DFT results

Task: estimate the PBEsol result for ordered Sn0.75Si0.25O2 (R-3) (remark: doubtful: two programs disagree under PBEsol).
Answer: average lattice thermal conductivity at 300 K 6.716 W/(m·K), κL (⊥ c, 300 K) 6.463 W/(m·K), κL,c(300 K) 7.220 W/(m·K) and isotropic average of the lattice thermal conductivity tensor at 300 K in the absence of isotopic disorder 6.839 W/(m·K)

Q: What does PBEsol give for SrTiO3 (P21/m) (remark: doubtful)?
A: The average lattice thermal conductivity at 300 K is 5.450 W/(m·K) and the isotropic average of the lattice thermal conductivity tensor at 300 K in the absence of isotopic disorder is 5.464 W/(m·K).
When SrTiO3 (cubic, Pm-3m) is measured, the thermal conductivity is 11.2 W/(m K) (single crystal, 300 K).